First-principles data

Sn2BO3Br in P321; AM05 (remark: doubtful); conduction-band effective mass: 0.95 m_0
PdGeS2Se in C2/m, +0.75% biaxial strain in the (010) plane; revTPSS; conduction-band effective mass: 0.41 m_0